Calculated properties

Compound & Symmetry & Method & Remark & Result \\
\hline
monoclinic LaIrPdSn$_{2}$ & P2$_{1}$/m & r²SCAN & - & mean Bader basin volume V$_{Bader}$ of La 22.8 Å³; mean Bader basin volume V$_{Bader}$ of Ir 26.5 Å³; mean Bader basin volume V$_{Bader}$ of Pd 21.8 Å³; mean Bader basin volume V$_{Bader}$ of Sn 20.5 Å³ \\
triclinic Zn$_{2}$GaF$_{8}$ & P$\bar{1}$ & r2SCAN+rVV10 & - & Zn 3d projected DOS at the Fermi level (states/eV per Zn atom) 0.68; Ga 4s projected DOS at the Fermi level (states/eV per Ga atom) 0.003; Ga 4p projected DOS at the Fermi level (states/eV per Ga atom) 0.004; F 2p projected DOS at the Fermi level (states/eV per F atom) 0.39 \\
Ti3Ni7As4 & C2/m & r²SCAN & metallic, and in good metals electrons carry most of the heat & ratio of bulk to shear moduli (K/G) 2.47; v$_{l}$ 5.98 km s⁻¹; sound velocity v$_{T}$ (shear mode) 3.07 km s⁻¹; Debye sound velocity v$_{D}$ 3.43 km s⁻¹; characteristic Debye temperature Θ 436 K; minimum lattice thermal conductivity 1.2 W/(m·K) \\
tetragonal YPd$_{7}$Si$_{2}$ & I4/mmm & r²SCAN & metallic, and in good metals electrons carry most of the heat & ratio of bulk to shear moduli (K/G) 3.06; v$_{l}$ 4.97 km s⁻¹; sound velocity v$_{T}$ (shear mode) 2.37 km s⁻¹; Debye sound velocity v$_{D}$ 2.66 km s⁻¹; characteristic Debye temperature Θ 315 K; minimum lattice thermal conductivity 0.85 W/(m·K) \\
tetragonal Ba$_{2}$Ca$_{2}$Sb$_{2}$Se & I4/mmm & r2SCAN+rVV10 & - & atomic volume 37 Å^3/atom \\
triclinic C$_{18}$H$_{10}$Ca$_{2}$CuO$_{14}$ & P$\bar{1}$ & r2SCAN+rVV10 shifted to the HSE06 gap & - & RI (long-wavelength limit) 1.77; electronic dielectric constant 3.12; refractive index at 589 nm 1.81; long-wavelength birefringence 0.302; birefringence (λ = 589 nm) 0.332; Abbe number 26 \\
hexagonal Er$_{12}$Re$_{5}$C$_{15}$ & P$\bar{6}$2m & r²SCAN & - & bulk modulus K 145 GPa \\
Pt2MnAl & P4/mmm & r²SCAN & - & mean atoms-in-molecules (AIM) charge on Pt -1.56 e; mean atoms-in-molecules (AIM) charge on Mn 0.93 e; mean atoms-in-molecules (AIM) charge on Al 2.20 e \\
monoclinic BaReO$_{4}$F & C2/m & r²SCAN & - & atomic volume 21 Å^3/atom \\
orthorhombic BaCaGaGe & Amm2 & r²SCAN & - & NN Ga–Ge separation 2.61 Å; NN Ca–Ge separation 3.16 Å; NN Ba–Ge separation 3.37 Å \\
hexagonal Sr$_{3}$SbAs$_{2}$ & P$\bar{6}$2m & r2SCAN+rVV10 & - & linear pressure coefficient of E$_{g}$ -4.1 meV/GPa; calculated V(dE_g/dV) 0.17 eV; calculated hydrostatic deformation potential of the lowest direct gap (dE/d ln V) -1.13 eV; bulk modulus of elasticity 40.8 GPa \\
cubic ScHfNiIr & F$\bar{4}$3m & r²SCAN & - & volume scaling exponent of the magnetic moment 7.16; bulk modulus of elasticity 164 GPa \\
tetragonal LaZnAl$_{3}$ & I4mm & r²SCAN & - & La 5d projected DOS at the Fermi level (states/eV per La atom) 0.39; La 4f projected DOS at the Fermi level (states/eV per La atom) 0.11; Zn 3d projected DOS at the Fermi level (states/eV per Zn atom) 0.009; Al 3p projected DOS at the Fermi level (states/eV per Al atom) 0.17 \\
tetragonal Ra$_{2}$MnNbO$_{6}$ & I4/mmm & r2SCAN+U & - & magnetic moment 0.0 μB per atom \\
Sr3NbN3 & P63/m & r²SCAN & - & atomic volume 21 Å^3/atom \\
orthorhombic Zr$_{3}$Zn$_{3}$Ga$_{2}$ & Cmcm & r²SCAN & - & magnetic moment 0.1 μB per atom \\
HfCo6As4 & P-6m2 & r²SCAN & - & ω$_{p}$ 1.56 eV; rms Fermi velocity ⟨v_F²⟩^(1/2) 1.85 ×10⁵ m/s; product of resistivity and mean free path 43.2 ×10⁻¹⁶ Ω m²; smallest intraband plasma frequency 1.12 eV; ω$_{p}$,max 2.19 eV; ρλ product along the best axis 23.5 ×10⁻¹⁶ Ω m² \\
orthorhombic Sr$_{2}$AlV$_{11}$O$_{22}$ & Amm2 & r2SCAN+U & - & mean atoms-in-molecules (AIM) charge on Sr 1.66 e; mean atoms-in-molecules (AIM) charge on Al 2.56 e; mean atoms-in-molecules (AIM) charge on V 2.04 e; mean atoms-in-molecules (AIM) charge on O -1.29 e \\
tetragonal Sr$_{2}$AuSn & P4/mmm & r²SCAN & - & free-carrier plasma energy without interband screening 4.95 eV; minimum principal-axis bare plasma energy ħω_p,min 2.76 eV; lowest plasmon energy 10.94 eV; Q$_{LSP}$ (−ε′/ε″) at 633 nm 0.24; solar absorptance α$_{s}$ (opaque) 37 %; T$_{vis}$ of a 10 nm film 36 % \\
orthorhombic Ca$_{2}$PdF$_{6}$ & Cmce & r2SCAN shifted to the HSE06 gap & - & RI at 589 nm (along a) 1.62; n$_{b}$(589 nm) 1.56; refractive index at 589 nm for light polarized along c 1.56 \\
tetragonal Sc$_{4}$CoAg$_{3}$ & P4/mmm & r²SCAN & - & E$_{form}$ -0.3 eV atom⁻¹ \\
tetragonal CsIn$_{4}$Br$_{5}$ & I4/mmm & r2SCAN+rVV10 & - & principal component of the electric field gradient at the cesium site 8.30 ×10²¹ V/m²; EFG asymmetry parameter η at the Cs site 0.00; magnitude of C$_{Q}$(Cs) 0.688 MHz; highest NQR transition frequency for Cs 0.148 MHz \\
hexagonal Y$_{3}$Mg$_{3}$Ag$_{2}$Zn & P$\bar{6}$2m & r²SCAN & - & NN Mg–Zn separation 2.77 Å; NN Mg–Ag separation 2.97 Å; NN Y–Ag separation 3.09 Å \\
trigonal Zn$_{7}$GaAl$_{4}$ & P$\bar{3}$m1 & r²SCAN & - & shear modulus 27.1 GPa; E 73.5 GPa; ν 0.36; crystal density 5.78 g/cm3; bulk modulus of elasticity 84.8 GPa; universal anisotropic index 4.3 \\